We ran r2SCAN+rVV10 on the etch step (*Si)2(*SiH)CH + H(g) → (*Si)2CH2 + *SiH• (H• breaking the C-Si dimer bond, from the C side; C in place of the reacting Si atom) on Si(100)-(2×1), with one H on each dimer atom (1.18 nm² cell) and found that its change in supercell dipole along the outward surface normal, from the pre-reaction surface to the post-reaction surface free of gaseous products is 0.00 e Å.